{"formula": "ferroelectric orthorhombic hafnium oxide", "case": "Sc on the Hf site complexed with Ta on the Hf site (Sc_Hf–Ta_Hf), charge -1, spin 1/2, about C1 symmetry, nucleus: Hf with 7 O at 2.04 to 2.23 Å, 3.45 Å from the atom with the most spin", "xc": "DD-PBE0 on HSE06 geometries", "remark": "hardly checked against measurements for such a metal; the electron may be partly the host's own; the isotropic part lacks core polarization", "isotropic ¹⁷⁷Hf hyperfine coupling a [MHz]": 18.1, "axial ¹⁷⁷Hf hyperfine coupling b (A∥ = a + 2b) [MHz]": -0.38}